Computed values

- TiRh2In [P4/mmm]: HSEsol (remark: doubtful: the cell is unstable against strain in DFT) elastic constant C11 223.8 GPa, elastic constant C12 253.9 GPa, elastic constant C13 156.5 GPa, elastic constant C33 291.8 GPa, elastic constant C44 80.28 GPa
- Ge4SSeTe2 [R3m, no. 160]: PET-OMat-S (machine-learned potential) (remark: doubtful: the cell is unstable against strain in DFT) elastic constant C11 27.47 GPa, elastic constant C12 65.90 GPa, elastic constant C13 6.84 GPa, elastic constant C33 20.17 GPa, elastic constant C44 0.80 GPa